Calculated properties

acetic acid adsorbed on GaN(0001), with H on three in four of the top Ga atoms (coverage 0.95 per nm², reacted: C2H5O2 (with H from the surface, on Ga)) was studied in r²SCAN+rVV10 (remark: not checked against measurements; the slab has an unscreened polarization field; other products may be lower), where its reactive adsorption energy from the gas (negative if exothermic) equals -1.96 eV.
Within rev-vdW-DF2//r²SCAN+rVV10, SiH2Cl2 on a fluorinated rutile GeO2(110) slab with 5.6 terminal and 5.6 bridging F per square nanometre (coverage 0.93 per nm², reacted: split into SiHFCl2 (with F from the surface, unbound) and H (on Ge), 1 Si-H bond opened) (remark: not checked against measurements; depends on the slab's thickness; other products may be lower) is found to have a reactive adsorption energy from the gas (negative if exothermic) of -1.25 eV.
aniline adsorbed on chlorinated α-Al2O3(0001), with 5.1 terminal Cl and 5.1 bridging OH per nm² (coverage 0.73 per nm², reacted: C6H8N (with H from the surface, unbound)) was studied in RPBE-D3//r²SCAN+rVV10 (remark: not checked against measurements; other products may be lower), where its reactive adsorption energy from the gas (negative if exothermic) equals -1.59 eV.
OH adsorbed on amorphous Ta2O5 with 4.7 OH per nm² (coverage 0.79 per nm², reacted: OH2 (with H from the surface, unbound)) was studied in r²SCAN+rVV10 (remark: not checked against measurements; one small patch, and a learned potential made the glass; the surface is metastable, as it has a lower form; other products may be lower), where its reactive adsorption energy from the gas (negative if exothermic) equals -1.31 eV.
Ta(NMe2)5 adsorbed on bare TiN(111), ending in Ti (coverage 0.68 per nm², reacted: split into TaC8H22N4 (on Ti), 2 × H (on Ti) and C2H6N (on Ti), 1 Ta-N and 2 C-H bonds opened and 1 Ta-H bond formed) was studied in r²SCAN+rVV10 (remark: this method missed its lab check; the slab's magnetism is unchecked; the slab's magnetism is probably much exaggerated; other products may be lower), where its reactive adsorption energy from the gas (negative if exothermic) equals -7.49 eV.
Within r²SCAN+rVV10, C2H4 adsorption on Ge(100)-2×1 with a single Cl on each atom of every dimer (coverage 0.78 per nm², reacted: 2 of its C on 1 Ge, inserted into a surface bond, and in the surface 1 Ge-Ge bond opened) (remark: not checked against measurements; other products may be lower) is found to have a reactive adsorption energy from the gas (negative if exothermic) of -0.82 eV.
Within HSE06-D3//r²SCAN+rVV10, SiMe3Cl adsorbed on AlN(0001), with three F for every four top Al atoms (coverage 1.00 per nm², reacted: split into SiC3H9 (on F) and Cl (on Al), 1 Si-Cl bond opened) (remark: not checked against measurements; the slab has an unscreened polarization field; other products may be lower) is found to have a reactive adsorption energy from the gas (negative if exothermic) of -2.26 eV.
BF3 adsorbed on the clean Ti(0001) surface (coverage 0.84 per nm², reacted: split into BF2 (on Ti) and F (on Ti), 1 B-F bond opened) was studied in r²SCAN+rVV10 (remark: this method missed its lab check; the slab's magnetism is unchecked; the slab's magnetism is probably much exaggerated; other products may be lower), where its reactive adsorption energy from the gas (negative if exothermic) equals -2.48 eV.
SiH2I2 adsorbed on bare wurtzite ZnO(10-10) (coverage 0.75 per nm², reacted: split into SiH2I (on O and Zn) and I (on Zn), 1 I-Si bond opened) was studied in RPBE-D3//r²SCAN+rVV10 (remark: not checked against measurements; other products may be lower), where its reactive adsorption energy from the gas (negative if exothermic) equals -2.99 eV.
Within rev-vdW-DF2, H2O2 adsorbed on the clean Ta(110) surface (coverage 0.81 per nm², reacted: split into 2 × OH (on Ta), 1 O-O bond opened) (remark: the same calculation in r2SCAN+rVV10 missed its lab check) is found to have a reactive adsorption energy from the gas (negative if exothermic) of -7.50 eV.
CH3CH2SH on clean Ru(10-10) (coverage 1.09 per nm², reacted: split into C2H5S (on Ru) and H (on Ru), 1 S-H bond opened) was studied in vdW-DF2 (remark: the same calculation in r2SCAN+rVV10 missed its lab check; other products may be lower), where its reactive adsorption energy from the gas (negative if exothermic) equals -2.13 eV.
EtOH adsorbed on bare anatase TiO2(001) (coverage 0.78 per nm², reacted: split into C2H5O (on Ti) and H (on O), 1 O-H bond opened) was studied in r²SCAN+rVV10 (remark: the real surface's reconstruction is left out; the surface is metastable, as it has a lower form; other products may be lower), where its reactive adsorption energy from the gas (negative if exothermic) equals -2.40 eV.